With LAK, we obtain for B_i in a supercell of amorphous HfO2 between TiN(001) electrode slabs (1.3 Å from the electrode's outer plane at interface 1, 8.6×10¹³ per cm²) (remark: one site in one model) a defect-to-electrode electron transfer (Bader charge analysis) of 0.70 and a Bader partial charge of B of 0.97 e.